Q: What does r²SCAN+rVV10 give for the Pt5Se4 (001) (P21/c)/calcium fluoride (110) (Fm-3m) interface (remark: this method failed a lab check: work of separation)?
A: The ideal work of separation (W_sep) is 0.43 J m-2.

Q: What does r²SCAN+rVV10 give for the Pt5Se4 (001) (P21/c)/tungsten carbide (10-11) (P-6m2) interface?
A: The ideal work of separation (W_sep) is 2.64 J m-2, the minimum atom–atom distance between film and substrate is 2.45 Å and the work function difference (film minus the substrate) is 0.97 eV.